Calculated properties

(010) Mn2AlO6 surface (Cmmm) by r2SCAN => r²SCAN adsorption energy of F 1.76 eV
(0001) NiPt2 surface (P63/mmc), slab: large by r2SCAN => r²SCAN adsorption energy of F 1.10 eV
(0001) W2Ir2C surface (P63/mmc), slab: large by r2SCAN => r²SCAN adsorption energy of F -0.28 eV
Ni5Ge3 (C2/c) by r2SCAN (remark: −0.46 eV on another face) => r²SCAN adsorption energy of F -0.18 eV
(11-21) C40 TaGe2 surface, slab: large by r2SCAN => r²SCAN adsorption energy of F -2.06 eV
Fe3Au2Al2 (I4/mmm), (001) surface, slab: large by r2SCAN => r²SCAN adsorption energy of F 0.50 eV
Mg6ScHf5N12 (P2/m), slab: large by r2SCAN => r²SCAN adsorption energy of F -0.30 eV
(110) Co3CuAl4 surface (Im-3m), slab: large by r2SCAN => r²SCAN adsorption energy of F -1.19 eV
PdAlO4 (I41md), (100) surface, slab: large by r2SCAN => r²SCAN adsorption energy of F 1.05 eV
(010) ZrTa5C5 surface (C2/m) by r2SCAN => r²SCAN adsorption energy of F -1.71 eV
FeTiN2 (R-3m), (10-14) surface, slab: large by r2SCAN => r²SCAN adsorption energy of F -1.18 eV
(231) Fe5Al8 surface (I4/m), slab: large by r2SCAN => r²SCAN adsorption energy of F -1.45 eV
(10-10) Pt2Hf7N6 surface (P63/mmc) by r2SCAN => r²SCAN adsorption energy of F -2.86 eV
(101) L10 FePt surface by r2SCAN => r²SCAN adsorption energy of F -0.99 eV